Computed values

When a bilayer of GaSe-type GaInS2 (S-Ga-In-S from the bottom) on SnS2 in AbC BccB stacking (sites lettered from the bottom, anions in capitals, strained to a common lattice) is calculated with rev-vdW-DF2 (remark: not checked against measurements), the E_VBM − E_vac (top side) is -6.683 eV and the conduction band edge with respect to the vacuum level above the slab is -5.813 eV. We ran r²SCAN+rVV10 on single-layer GaSe capped with an antiparallel CdCl2 monolayer in the AbbA CbA arrangement (sites lettered from the bottom, anions in capitals, strained to a common lattice) (remark: not checked against measurements) and found that its energy of the top of the valence band measured from the vacuum level on the upper side, at 0.21 of the distance from Γ to K is -5.951 eV, its layer 1 contribution to the VBM (layers counted from the bottom) is 97 %, its layer 2 contribution to the VBM (layers counted from the bottom) is 3 %, its conduction band edge at Γ with respect to the vacuum level above the slab is -3.756 eV, its layer-projected weight of the conduction band minimum (CBM) on layer 1 from the bottom is 53 % and its layer-projected weight of the conduction band minimum (CBM) on layer 2 from the bottom is 47 %. When a bilayer of α-In2Se3-type In2Te3 (fourfold side down) on α-In2Se3-type In2Te3 (fourfold side up) in AcBbA BcCaB stacking (sites lettered from the bottom, anions in capitals) is calculated with DFT-LDA (remark: not checked against measurements; a layer's own planes slip at some shifts, so it may keep its form only by symmetry), the E_VBM − E_vac (top side) is -5.616 eV and the conduction band edge with respect to the vacuum level above the slab is -5.212 eV. We ran HSE06 on r²SCAN+rVV10 geometries on parallel-stacked bilayer CaI2 in the AbC BcA configuration (sites lettered from the bottom, anions in capitals) (remark: not checked against measurements) and found that its VBM at Γ relative to the vacuum level above is -7.354 eV, its layer 1 contribution to the VBM (layers counted from the bottom) is 50 %, its layer 2 contribution to the VBM (layers counted from the bottom) is 50 %, its CBM energy at the M point referenced to the top-surface vacuum level is -2.502 eV, its layer-projected weight of the conduction band minimum (CBM) on layer 1 from the bottom is 50 % and its layer-projected weight of the conduction band minimum (CBM) on layer 2 from the bottom is 50 %.